Simulation summary

Au₂AgCu₂Sn₂ [C2/m, monoclinic] / PET-OMAD-S (machine-learned potential) / shear modulus (Hill average) 14.00 GPa / Young's modulus (Hill average) 40.15 GPa / Poisson's ratio (Hill average) 0.434 / longitudinal speed of sound in a polycrystal 3.218 km/s / transverse speed of sound in a polycrystal 1.100 km/s / elastic Debye temperature 142.7 K
BaSrCu₂Se₂F₂ [P4mm, tetragonal] / SevenNet-l3i5 (machine-learned potential) / energy of formation -2.0 eV/atom